crystal; space group; case; theory; remark; result
SnTaNbO6; Cm; holes; HSE06+SOC; -; "Seebeck coefficient at 600 K (doping 1e+18 per cm³) 754 μV/K; Seebeck coefficient at 600 K (doping 1e+19 per cm³) 556 μV/K; Seebeck coefficient at 600 K (doping 1e+20 per cm³) 358 μV/K; Seebeck coefficient at 600 K (doping 1e+21 per cm³) 164 μV/K"
HfAs2; Pnma; holes; r2SCAN+SOC; The undoped crystal's own electrons and holes change the coefficient by 10 μV/K or more up to 10²⁰ per cm³ at 300 K, up to 10²⁰ at 600 K and up to 10²¹ at 900 K, and the second set's often at heavier doping and lower temperature too. Those values, of which some even have their sign reversed, hang on the overlap, and on giving electrons and holes the same relaxation time. r2SCAN can close a real gap; "Seebeck coefficient at 600 K (doping 1e+18 per cm³) -12 μV/K; Seebeck coefficient at 600 K (doping 1e+19 per cm³) -11 μV/K; Seebeck coefficient at 600 K (doping 1e+20 per cm³) -4 μV/K; Seebeck coefficient at 600 K (doping 1e+21 per cm³) 33 μV/K"
MgZn2O3; P-3m1; free carriers (electrons); r2SCAN+SOC; -; "Seebeck coefficient at 600 K (doping 1e+18 per cm³) -417 μV/K; Seebeck coefficient at 600 K (doping 1e+19 per cm³) -226 μV/K; Seebeck coefficient at 600 K (doping 1e+20 per cm³) -77 μV/K"
NaBaP; P-62m; free carriers (electrons); HSE06+SOC; -; "Seebeck coefficient at 600 K (doping 1e+18 per cm³) -477 μV/K; Seebeck coefficient at 600 K (doping 1e+19 per cm³) -284 μV/K; Seebeck coefficient at 600 K (doping 1e+20 per cm³) -123 μV/K"
CaZn2P2; P-3m1; hole carriers; HSE06+SOC; -; "Seebeck coefficient at 600 K (doping 1e+18 per cm³) 558 μV/K; Seebeck coefficient at 600 K (doping 1e+19 per cm³) 362 μV/K; Seebeck coefficient at 600 K (doping 1e+20 per cm³) 186 μV/K; Seebeck coefficient at 600 K (doping 1e+21 per cm³) 61 μV/K"
3R-zirconium(II) chloride; -; hole carriers; r2SCAN+SOC; The undoped crystal's own electrons and holes change the coefficient by 10 μV/K or more up to 10¹⁸ per cm³ at 900 K, and the second set's often at heavier doping and lower temperature too. Those values hang on the gap, and on giving electrons and holes the same relaxation time. r2SCAN usually makes a gap too narrow. HSE06 gives these bands a gap of 1.36 eV; "Seebeck coefficient at 600 K (doping 1e+18 per cm³) 657 μV/K; Seebeck coefficient at 600 K (doping 1e+19 per cm³) 460 μV/K; Seebeck coefficient at 600 K (doping 1e+20 per cm³) 263 μV/K; Seebeck coefficient at 600 K (doping 1e+21 per cm³) 84 μV/K"
Cs2Hg3Sn2S8; P-1; holes; r2SCAN+SOC; -; "Seebeck coefficient at 600 K (doping 1e+18 per cm³) 702 μV/K; Seebeck coefficient at 600 K (doping 1e+19 per cm³) 504 μV/K; Seebeck coefficient at 600 K (doping 1e+20 per cm³) 309 μV/K; Seebeck coefficient at 600 K (doping 1e+21 per cm³) 134 μV/K"
MgGe2Se3; Immm; free carriers (electrons); r2SCAN+SOC; The undoped crystal's own electrons and holes change the coefficient by 10 μV/K or more up to 10¹⁹ per cm³ at 900 K, and the second set's often at heavier doping and lower temperature too. Those values hang on the gap, and on giving electrons and holes the same relaxation time. r2SCAN usually makes a gap too narrow. HSE06 gives these bands a gap of 0.88 eV; "Seebeck coefficient at 600 K (doping 1e+18 per cm³) -611 μV/K; Seebeck coefficient at 600 K (doping 1e+19 per cm³) -419 μV/K; Seebeck coefficient at 600 K (doping 1e+20 per cm³) -236 μV/K; Seebeck coefficient at 600 K (doping 1e+21 per cm³) -96 μV/K"
rhombohedral Bi2Se3; R-3m; electrons; HSE06+SOC; -; "Seebeck coefficient at 600 K (doping 1e+18 per cm³) -116 μV/K; Seebeck coefficient at 600 K (doping 1e+19 per cm³) -154 μV/K; Seebeck coefficient at 600 K (doping 1e+20 per cm³) -76 μV/K"
clinopyroxene MgGeO3; C2/c; holes; HSE06+SOC; -; "Seebeck coefficient at 600 K (doping 1e+18 per cm³) 748 μV/K; Seebeck coefficient at 600 K (doping 1e+19 per cm³) 549 μV/K; Seebeck coefficient at 600 K (doping 1e+20 per cm³) 353 μV/K; Seebeck coefficient at 600 K (doping 1e+21 per cm³) 168 μV/K"
MoTe4Br; P-1; free carriers (electrons); r2SCAN+SOC; The undoped crystal's own electrons and holes change the coefficient by 10 μV/K or more up to 10¹⁸ per cm³ at 900 K, and the second set's often at heavier doping and lower temperature too. Those values hang on the gap, and on giving electrons and holes the same relaxation time. r2SCAN usually makes a gap too narrow. HSE06 gives these bands a gap of 1.29 eV; "Seebeck coefficient at 600 K (doping 1e+18 per cm³) -635 μV/K; Seebeck coefficient at 600 K (doping 1e+19 per cm³) -438 μV/K; Seebeck coefficient at 600 K (doping 1e+20 per cm³) -247 μV/K; Seebeck coefficient at 600 K (doping 1e+21 per cm³) -81 μV/K"
Ba4Si2Te5Se3; P1; electrons; r2SCAN+SOC; -; "Seebeck coefficient at 600 K (doping 1e+18 per cm³) -618 μV/K; Seebeck coefficient at 600 K (doping 1e+19 per cm³) -420 μV/K; Seebeck coefficient at 600 K (doping 1e+20 per cm³) -227 μV/K; Seebeck coefficient at 600 K (doping 1e+21 per cm³) -65 μV/K"
Ca3Ga2P4; C2/c; hole carriers; r2SCAN+SOC; -; "Seebeck coefficient at 600 K (doping 1e+18 per cm³) 471 μV/K; Seebeck coefficient at 600 K (doping 1e+19 per cm³) 278 μV/K; Seebeck coefficient at 600 K (doping 1e+20 per cm³) 117 μV/K"
AgPSe3F6; C2/m; electrons; r2SCAN+SOC; -; "Seebeck coefficient at 600 K (doping 1e+18 per cm³) -690 μV/K; Seebeck coefficient at 600 K (doping 1e+19 per cm³) -491 μV/K; Seebeck coefficient at 600 K (doping 1e+20 per cm³) -294 μV/K; Seebeck coefficient at 600 K (doping 1e+21 per cm³) -106 μV/K"
ordered ZnTe0.5Se0.5; I-42d; free carriers (electrons); HSE06+SOC; -; "Seebeck coefficient at 600 K (doping 1e+18 per cm³) -322 μV/K; Seebeck coefficient at 600 K (doping 1e+19 per cm³) -144 μV/K; Seebeck coefficient at 600 K (doping 1e+20 per cm³) -46 μV/K"
K2PdBr4 (dipotassium tetrabromopalladate); P4/mmm; free carriers (electrons); r2SCAN+SOC; -; "Seebeck coefficient at 600 K (doping 1e+18 per cm³) -619 μV/K; Seebeck coefficient at 600 K (doping 1e+19 per cm³) -422 μV/K; Seebeck coefficient at 600 K (doping 1e+20 per cm³) -231 μV/K; Seebeck coefficient at 600 K (doping 1e+21 per cm³) -73 μV/K"
AgAsTeO6; P-31c; holes; HSE06+SOC; -; "Seebeck coefficient at 600 K (doping 1e+18 per cm³) 809 μV/K; Seebeck coefficient at 600 K (doping 1e+19 per cm³) 611 μV/K; Seebeck coefficient at 600 K (doping 1e+20 per cm³) 412 μV/K; Seebeck coefficient at 600 K (doping 1e+21 per cm³) 212 μV/K"
Ta12WO33; C2; free carriers (electrons); HSE06+SOC; -; "Seebeck coefficient at 600 K (doping 1e+18 per cm³) -559 μV/K; Seebeck coefficient at 600 K (doping 1e+19 per cm³) -362 μV/K; Seebeck coefficient at 600 K (doping 1e+20 per cm³) -173 μV/K; Seebeck coefficient at 600 K (doping 1e+21 per cm³) -46 μV/K"
YBi2InO6; P2_1/c; free carriers (electrons); HSE06+SOC; -; "Seebeck coefficient at 600 K (doping 1e+18 per cm³) -696 μV/K; Seebeck coefficient at 600 K (doping 1e+19 per cm³) -498 μV/K; Seebeck coefficient at 600 K (doping 1e+20 per cm³) -301 μV/K; Seebeck coefficient at 600 K (doping 1e+21 per cm³) -119 μV/K"
BaUSi2O8; Cmcm; hole carriers; r2SCAN+SOC; The holes are so heavy that they may hop rather than move in bands, which the calculation assumes; "Seebeck coefficient at 600 K (doping 1e+18 per cm³) 785 μV/K; Seebeck coefficient at 600 K (doping 1e+19 per cm³) 587 μV/K; Seebeck coefficient at 600 K (doping 1e+20 per cm³) 388 μV/K; Seebeck coefficient at 600 K (doping 1e+21 per cm³) 186 μV/K"
KSn2Cl5; I4/mcm; free carriers (electrons); r2SCAN+SOC; -; "Seebeck coefficient at 600 K (doping 1e+18 per cm³) -599 μV/K; Seebeck coefficient at 600 K (doping 1e+19 per cm³) -402 μV/K; Seebeck coefficient at 600 K (doping 1e+20 per cm³) -212 μV/K; Seebeck coefficient at 600 K (doping 1e+21 per cm³) -102 μV/K"
Ba2La(CO3)3F; P2_1/m; free carriers (electrons); r2SCAN+SOC; The electrons are so heavy that they may hop rather than move in bands, which the calculation assumes; "Seebeck coefficient at 600 K (doping 1e+18 per cm³) -888 μV/K; Seebeck coefficient at 600 K (doping 1e+19 per cm³) -690 μV/K; Seebeck coefficient at 600 K (doping 1e+20 per cm³) -491 μV/K; Seebeck coefficient at 600 K (doping 1e+21 per cm³) -291 μV/K"
K2CN2; C2/m; holes; HSE06+SOC; -; "Seebeck coefficient at 600 K (doping 1e+18 per cm³) 820 μV/K; Seebeck coefficient at 600 K (doping 1e+19 per cm³) 622 μV/K; Seebeck coefficient at 600 K (doping 1e+20 per cm³) 424 μV/K; Seebeck coefficient at 600 K (doping 1e+21 per cm³) 228 μV/K"
Cd4BeS5; I-4; free carriers (electrons); r2SCAN+SOC; -; "Seebeck coefficient at 600 K (doping 1e+18 per cm³) -377 μV/K; Seebeck coefficient at 600 K (doping 1e+19 per cm³) -191 μV/K; Seebeck coefficient at 600 K (doping 1e+20 per cm³) -62 μV/K"
Sr2ZnSbP; Cmc2_1; hole carriers; HSE06+SOC; -; "Seebeck coefficient at 600 K (doping 1e+18 per cm³) 432 μV/K; Seebeck coefficient at 600 K (doping 1e+19 per cm³) 244 μV/K; Seebeck coefficient at 600 K (doping 1e+20 per cm³) 93 μV/K"
ZrNiSi; Pnma; holes; r2SCAN+SOC; The undoped crystal's own electrons and holes change the coefficient by 10 μV/K or more up to 10²¹ per cm³ at 300 K, up to 10²¹ at 600 K and up to 10²¹ at 900 K, and the second set's often at heavier doping and lower temperature too. Those values, of which some even have their sign reversed, hang on the overlap, and on giving electrons and holes the same relaxation time. HSE06 gives these bands no gap; "Seebeck coefficient at 600 K (doping 1e+18 per cm³) -54 μV/K; Seebeck coefficient at 600 K (doping 1e+19 per cm³) -53 μV/K; Seebeck coefficient at 600 K (doping 1e+20 per cm³) -47 μV/K; Seebeck coefficient at 600 K (doping 1e+21 per cm³) 16 μV/K"
Ag2HgGeSe3S; Cm; free carriers (electrons); HSE06+SOC; -; "Seebeck coefficient at 600 K (doping 1e+18 per cm³) -326 μV/K; Seebeck coefficient at 600 K (doping 1e+19 per cm³) -150 μV/K; Seebeck coefficient at 600 K (doping 1e+20 per cm³) -51 μV/K"
BiZn2VO6; P-1; free carriers (electrons); r2SCAN+SOC; -; "Seebeck coefficient at 600 K (doping 1e+18 per cm³) -787 μV/K; Seebeck coefficient at 600 K (doping 1e+19 per cm³) -588 μV/K; Seebeck coefficient at 600 K (doping 1e+20 per cm³) -390 μV/K; Seebeck coefficient at 600 K (doping 1e+21 per cm³) -191 μV/K"
MgGeP2; P-4m2; electrons; HSE06+SOC; -; "Seebeck coefficient at 600 K (doping 1e+18 per cm³) -477 μV/K; Seebeck coefficient at 600 K (doping 1e+19 per cm³) -283 μV/K; Seebeck coefficient at 600 K (doping 1e+20 per cm³) -118 μV/K"
In2Te3; Imm2; holes; r2SCAN+SOC; The undoped crystal's own electrons and holes change the coefficient by 10 μV/K or more up to 10¹⁸ per cm³ at 600 K and up to 10¹⁹ at 900 K, and the second set's often at heavier doping and lower temperature too. Those values, of which some even have their sign reversed, hang on the gap, and on giving electrons and holes the same relaxation time. r2SCAN usually makes a gap too narrow. HSE06 gives these bands a gap of 0.86 eV; "Seebeck coefficient at 600 K (doping 1e+18 per cm³) 553 μV/K; Seebeck coefficient at 600 K (doping 1e+19 per cm³) 399 μV/K; Seebeck coefficient at 600 K (doping 1e+20 per cm³) 205 μV/K; Seebeck coefficient at 600 K (doping 1e+21 per cm³) 47 μV/K"
rocksalt lanthanum monoantimonide; Fm-3m; free carriers (electrons); HSE06+SOC; -; "Seebeck coefficient at 600 K (doping 1e+18 per cm³) -20 μV/K; Seebeck coefficient at 600 K (doping 1e+19 per cm³) -21 μV/K; Seebeck coefficient at 600 K (doping 1e+20 per cm³) -25 μV/K; Seebeck coefficient at 600 K (doping 1e+21 per cm³) -33 μV/K"
RbBrO3 (rubidium bromate); R3m; free carriers (electrons); HSE06+SOC; -; "Seebeck coefficient at 600 K (doping 1e+18 per cm³) -579 μV/K; Seebeck coefficient at 600 K (doping 1e+19 per cm³) -383 μV/K; Seebeck coefficient at 600 K (doping 1e+20 per cm³) -205 μV/K; Seebeck coefficient at 600 K (doping 1e+21 per cm³) -89 μV/K"